At the PBE0-D3(BJ) level, gaseous W(CO)5(CNMe) (CNMe: methyl isocyanide) shows a shortest W-C distance (centre to ligand) of 2.026 Å, a longest W-C distance (centre to ligand) of 2.102 Å, an intrinsic atomic orbital charge on the central W of 0.21 e and a Bader charge on the central W of 1.55 e. According to r2SCAN, a free-standing wire, 0.57 nm across and running along [110], of IrAl [Pm-3m] (8 atoms per repeat, as Al4Ir4) (remark: not checked against measurements) has an excess energy over the bulk crystal (0 K) of 1.710 eV/atom and an excess energy per nominal surface area (0 K) of 2.90 J/m². At the PBEsol level, In on Al's site in zinc-blende AlP [F-43m] (neutral) shows an on-site force constant of In (in any direction) of 9.8 eV/Å². At the r2SCAN+rVV10 level, boron-doped wurtzite AlN (16.7% of cation sites) with dopants filling consecutive basal planes in turn (stress-free, Al40B8N48 cell) shows a density of 3.217 g/cm³, an effective polar phonon frequency (perpendicular to c) of 660 cm-1 and an effective polar phonon frequency (along c) of 644 cm-1. According to r2SCAN+rVV10//rev-vdW-DF2, breakdown of CHNH2 already adsorbed on molybdenum (110) into NH2* and CH* (remark: not checked against measurements) has a reaction energy (each species adsorbed separately) of -1.47 eV. At the PBEsol + Landauer transport level, H at the Σ3 (111)[1-10] symmetric tilt grain boundary (coherent twin) in fcc Cu (interstitial, 6.02 solute atoms per nm²) (remark: the same calculation in r2SCAN missed its lab check on pure metals' clean boundaries; the solute hardly binds there; the solute's site lies off the boundary plane; may not be converged) shows a specific resistance added to the clean boundary's of 0.0847 fΩ m², a specific resistance of 0.111 fΩ m², a mean electron reflection probability of 11.0 % and a Landauer conductance per area of 0.9917 ×10¹⁵ S/m². According to transition-state theory on rev-vdW-DF2//r2SCAN+rVV10, bis(cyclopentadienyl)dimethylhafnium adsorbed on a-Si3N4 surface bearing 4.3 NH2 groups and 4.3 NH groups per nm² (1.16 nm² cell) (remark: not checked against measurements; one patch of a glass that a learned potential made; the slab has a lower form) has a Arrhenius activation energy of molecular desorption (250 °C) of 0.62 eV, a log10 of the rate constant of molecular desorption in s⁻¹ (150 °C) of 10.3, a log10 of the rate constant of molecular desorption in s⁻¹ (250 °C) of 11.7 and a log10 of the rate constant of molecular desorption in s⁻¹ (350 °C) of 12.7. At the ωB97M-V//r2SCAN+rVV10 level, atomic N adsorbed on dried amorphous SiO2, with strained, exposed Si and 1.4 free OH per nm² (coverage 0.69 per nm²) (remark: the same calculation in r2SCAN+rVV10 missed its lab check; one small patch, and a learned potential made the glass; the surface is metastable, as it has a lower form; a bond of the surface opens) shows an adsorption energy (negative if bound) of -1.64 eV and an adsorption energy (against half a free N2 molecule) of 3.37 eV. According to r2SCAN on r2SCAN+rVV10 geometries, a free-standing ZrO2 slab (parent phase: polar orthorhombic Pca21, orientation: (111), cation layers: 5) (polar axis c, 1×2 cell, with 3 × (F⁻ added on the positive face and O replaced by F on the negative face) per 92 Å² cell) (remark: not checked against measurements; includes the effect of the field from its faces' net charge) has an excess energy per surface area (mean of both faces, relative to the crystal and free HF and H2O at 0 K) of 0.582 J/m², an energy relative to the bulk monoclinic (P21/c) phase and free HF and H2O at 0 K of 216.3 meV per cation and an energy change from the bare film (per pair of charges put on the faces, taking up HF and giving off H2O, negative if favorable) of -2.918 eV. At the PBE0-D3(BJ)/SMD//B3LYP-D4 level, the aqueous cleavage of the Si-O bond of SiH-O at a corner of the cage Si4O6, whose other corners bear H (a cluster model of hydrogen silsesquioxane) by F⁻ (3 further explicit waters, etchant at 1 mol/L, associative path) (remark: this method missed its lab check; rough, as its top isn't a saddle) shows a Gibbs energy barrier at 25 °C (largest rise from the reactants or any minimum reached first) of 40.6 kJ/mol and a log10 of the Eyring rate per bond in s⁻¹ (25 °C, 1 mol/L of etchant) of 5.7. According to B3LYP-D4/C-PCM, the first transition state in the aqueous cleavage of the Ge-O bond of GeH(GeH3)2-OH (a cluster model of germanium) by HF with H3O⁺ (3 further explicit waters, etchant at 1 mol/L, its parts already together, associative path; at this point: Ge-F forms and H transfer) (remark: a structure keeps a stray imaginary mode) has a Ge-O distance (bond to the leaving group) of 2.075 Å, a magnitude of the imaginary frequency of 126 cm-1, a Ge-F distance (forming bond) of 2.256 Å and an angle between the forming bond and the bond to the leaving group of 174 degrees. According to transition-state theory on HSE06-D3(BJ)//r2SCAN+rVV10, the ligand transfer F* + Zn(CH3)2 → CH3* + ZnF(CH3), which hands CH3 to a top Hf atom (originally bonded to 5 F and 3 O) on F-terminated m-HfO2(-111) (18.3 F nm⁻²) (1.31 nm² cell) (remark: r2SCAN+rVV10 missed its lab check on barriers; a lower path may exist; the products lie above the transition state; the starting site has a lower form; the surface is metastable, as it has a lower form) has a log10 of the rate of crossing the barrier in s⁻¹ (from the gas at 1 Torr, per free site, 150 °C) of -2.9, a log10 of the rate of crossing the barrier in s⁻¹ (from the gas at 1 Torr, per free site, 250 °C) of -2.2, a log10 of the rate of crossing the barrier in s⁻¹ (from the gas at 1 Torr, per free site, 350 °C) of -1.6, a log10 of the rate constant of crossing the barrier in s⁻¹ (from the adsorbed state, 150 °C) of 2.4, a log10 of the rate constant of crossing the barrier in s⁻¹ (from the adsorbed state, 250 °C) of 4.1 and a log10 of the rate constant of crossing the barrier in s⁻¹ (from the adsorbed state, 350 °C) of 5.3. At the ωB97M-V/SMD//B3LYP-D4 level, the first transition state in the aqueous cleavage of the Si-O bond of Si-OH at a corner of the cage Si4O6, whose other corners bear H (a cluster model of SiO2) by HF with H3O⁺ (3 further explicit waters, etchant at 1 mol/L, its parts already together, associative path; at this point: Si-F forms) shows a Si-O Wiberg bond order (bond to the leaving group) of 0.81, an intrinsic atomic orbital charge on the central Si of 1.90 e, an intrinsic atomic orbital charge on the leaving O of -0.88 e and a Si-F Wiberg bond order (forming bond) of 0.21. According to rev-vdW-DF2, the activated complex for hydrogen diffusion into the (100) face of iridium (1.7 H atoms/nm², between its most stable site on the surface and that up to 2.15 Å deep) (remark: the real surface reconstructs, unlike this one) has a height of H above the clean surface's top atoms of -1.01 Å, a distance from H to the nearest Ir of 1.65 Å and a Bader charge of H of -0.06 e. According to a mean-field microkinetic model on optB88-vdW//rev-vdW-DF2 (worse than guessing on published processes), the NiCl2(TMEDA)/Si3H8 thermal ALD process for NiSi on NiSi(111) with mixed Ni/Si termination (doses: 10 Pa for 2 s then 100 Pa for 10 s, with 5 s purges, tmeda: tetramethylethylenediamine) (remark: this model missed its lab check; growth from the precursor alone may be false; the model has no sink for the precursor's carbon, so any that stays limits growth; some by-products' volatility is assumed) has a lowest temperature of the ALD window (scanned from 50 to 400 °C) of 150 °C. According to ωB97M-V//ωB97X-D3(BJ), gaseous Ti(OMe)2 (name: dimethoxotitanium) (remark: not checked against measurements) has a vertical ionization energy of 6.52 eV, an adiabatic ionization energy of 6.35 eV, a vertical electron affinity of 0.50 eV, an adiabatic electron affinity of 0.58 eV and an anion vertical detachment energy of 0.57 eV.